rutile O2Sn, antimony at the tin position, global-minimum configuration found for each charge state by DD-r2SCAN (remark: not checked against measurements) → lowest principal value of the elastic dipole (positive if it expands the crystal) (charge +1, Fermi level at the valence band top) -6.6 eV, middle principal value of the elastic dipole (positive if it expands the crystal) (charge +1, Fermi level at the valence band top) -4.3 eV, highest principal value of the elastic dipole (positive if it expands the crystal) (charge +1, Fermi level at the valence band top) -1.6 eV
cubic AlMo3 [Pm-3n, no. 223], suspended (100)-oriented film, 1.42 nm in thickness,, 11-atomic-layer film, mixed Al–Mo termination at each surface by DFT (r2SCAN) → density of states at the Fermi level 0.525 states/(eV atom)
m-HfO2(-111) fluorinated to 18.3 F per nm², reaction Hf(dmae)2* + F* + Hdmae(g) → Hf(dmae)3* + HF(g) (dmae = 2-dimethylaminoethoxide) at a top Hf atom (originally bonded to 6 F; already out on the surface, 6.3 Å from its lattice site), surface: rebuilt, cell area: 1.31 nm² by r2SCAN+rVV10 (remark: not checked against measurements; crowded by its periodic images; includes a rearrangement of the surface; the surface has many rebuilt forms, and lower ones may exist; the surface is metastable, as it has a lower form) → reaction energy of the ligand's uptake 0.27 eV
reaction Ru(dmpd)2* + O* → Ru(CH3C(CH)CHC(CH2)CH3)(dmpd)* + OH* on Ru(10-15) precovered with 5.9 O per nm², 1.69 nm² cell, dmpd: 2,4-dimethylpentadienyl by rev-vdW-DF2 (remark: this method missed its lab check on clean surfaces' barriers; the layer rearranges into a higher form than its reference, and a lower one may exist; the search may have missed a lower arrangement of the layer) → activation barrier from the separately adsorbed reactants 1.66 eV
RhCl(CO) adsorbed on Si-terminated RhSi(011) (MnP type, axes b < a < c) carrying 15.2 preadsorbed Si per nm², in-plane cell area 1.58 nm² by r2SCAN+rVV10//rev-vdW-DF2 (remark: the same calculation in rev-vdW-DF2 missed its lab check on clean surfaces; an adsorbed state may be short-lived) → formation energy (against Rh(s), CH4(g), H2O(g), HCl(g) and H2(g)) -0.08 eV
the second intermediate in the aqueous cleavage of the Si-O bond of Si(OSiH3)F2-OSiH3 (a cluster model of SiO2) by F⁻, 4 further explicit waters, etchant at 1 mol/L, associative path; at this point: adduct by B3LYP-D4/C-PCM → Si-O distance (bond to the leaving group) 1.760 Å
monoclinic HfO2, complex formed by interstitial hydrogen and indium at the hafnium position, charge +1, spin 1/2, about C1 symmetry, nucleus: Hf with 7 O at 2.05 to 2.27 Å, 2.11 Å from the atom with the most spin by hybrid DFT (HSE06) (remark: the isotropic part lacks core polarization) → isotropic ¹⁷⁷Hf hyperfine coupling a -16.1 MHz, axial ¹⁷⁷Hf hyperfine coupling b (A∥ = a + 2b) -0.66 MHz
monolayer PtSSe on monolayer HfS2, S-Pt-Se from the bottom, in AbC CbA stacking, stacking listed bottom to top, anions in uppercase, layers strained to a common in-plane lattice constant by HSE06-D3(BJ) on r2SCAN+rVV10 geometries (remark: not checked against measurements) → electrostatic potential step (vacuum above minus below) 834.1 mV
SiH3SiH2 adsorbed on Si-terminated IrSi(011) (axes b < a < c) carrying 5.1 preadsorbed F per nm², in-plane cell area 1.57 nm² by r2SCAN+rVV10//rev-vdW-DF2 (remark: the same calculation in rev-vdW-DF2 missed its lab check on clean surfaces; a bond is so stretched that an adsorbate may be little more than its pieces) → formation energy (against SiH4(g) and H2(g)) -2.30 eV
clean Pt(111) single-crystal surface, ordered monolayer of the phosphonic acid C18H39O3P (R-PO(OH)2 → RPO3* + H2, R = octadecyl), packing density 3.75 molecules/nm², 1 per supercell by optB88-vdW on rev-vdW-DF2 geometries (remark: this kind of calculation missed its lab check; such changes were mostly too negative; noisy by about 0.05 eV) → change in work function on coating -1.37 eV
elementary step SiH3N(CH3)2* → N(CH3)2* + SiH3* over Mo/Si-terminated MoSi2(110) (tetragonal phase) by optB88-vdW//rev-vdW-DF2 (remark: the same calculation in rev-vdW-DF2 missed its lab check) → activation barrier from the adsorbed reactant 0.73 eV, energy of the transition state relative to the gas-phase reactant -0.98 eV
scission of the Si-H bond of SiH3-H by HF with H3O⁺ in water, 3 extra explicit H2O, [preassociated etchant] = 1 M, direct route, no adduct by LC-ωPBE-D3(BJ)/SMD//B3LYP-D4 (remark: this method missed its lab check) → Gibbs energy of the reactant complex relative to the separated reactants (25 °C) 28.2 kJ/mol, Gibbs energy of the transition state relative to the separated reactants (Si-F forms, Si-H breaks and 3 H transfers, 25 °C) 98.2 kJ/mol, Gibbs energy of the product complex relative to the separated reactants (25 °C) -43.9 kJ/mol